crystal	symmetry	theory	result
La2Pd2SiP	P-6m2	DFT-r2SCAN	Vzz at the P nucleus -4.20 ×10²¹ V/m²; ηQ(P) 0.00
monoclinic Zn3Ag2F8	#12	DFT-r2SCAN	Vzz at the Ag nucleus 3.40 ×10²¹ V/m²; ηQ(Ag) 0.53
rhombohedral ordered KMg0.5Zn1.5F6	#166	DFT-r2SCAN	Vzz at the K nucleus 0.02 ×10²¹ V/m²; Vzz at the Mg nucleus 0.69 ×10²¹ V/m²; ηQ(Mg) 0.00; Mg quadrupolar coupling constant CQ (absolute value) 3.30 MHz; highest nuclear quadrupole resonance frequency of magnesium 0.990 MHz; Vzz at the Zn nucleus -0.99 ×10²¹ V/m²
cubic EuK6Br8	#225	r²SCAN+rVV10	Vzz at the K nucleus 0.45 ×10²¹ V/m²; ηQ(K) 0.63; K quadrupolar coupling constant CQ (absolute value) 0.657 MHz; highest nuclear quadrupole resonance frequency of potassium 0.349 MHz; Vzz at the Eu nucleus 0.00 ×10²¹ V/m²
triclinic C6H6CoNO3P	#2	r²SCAN+rVV10	Vzz at the N nucleus -6.19 ×10²¹ V/m²; ηQ(N) 0.06; N quadrupolar coupling constant CQ (absolute value) 3.06 MHz; highest nuclear quadrupole resonance frequency of nitrogen 2.34 MHz; Vzz at the Co nucleus -7.23 ×10²¹ V/m²; ηQ(Co) 0.32
BiSbTe3	R3m	r²SCAN+rVV10	Vzz at the Bi nucleus 4.15 ×10²¹ V/m²; ηQ(Bi) 0.00; Bi quadrupolar coupling constant CQ (absolute value) 42.4 MHz; highest nuclear quadrupole resonance frequency of bismuth 7.06 MHz; Vzz at the Sb nucleus 0.33 ×10²¹ V/m²; ηQ(Sb) 0.00
trigonal Na2SO3	#147	DFT-r2SCAN	Vzz at the S nucleus -20.1 ×10²¹ V/m²; ηQ(S) 0.00; S quadrupolar coupling constant CQ (absolute value) 33.6 MHz; highest nuclear quadrupole resonance frequency of sulfur 16.8 MHz; Vzz at the O nucleus 12.2 ×10²¹ V/m²; ηQ(O) 0.03
Rb2NaNbS4	P-1	r²SCAN+rVV10	Vzz at the Na nucleus -0.40 ×10²¹ V/m²; ηQ(Na) 0.71; Na quadrupolar coupling constant CQ (absolute value) 1.02 MHz; highest nuclear quadrupole resonance frequency of sodium 0.548 MHz; Vzz at the Nb nucleus 2.44 ×10²¹ V/m²; ηQ(Nb) 0.65